First-principles data

InAlS3 (C2/m, monoclinic) by DFT-r2SCAN -> E_form -1.00 eV/atom
TlF (thallium monofluoride) (Pbcm, orthorhombic) by DFT-HSE06 -> calculated E_g (direct) 3.87 eV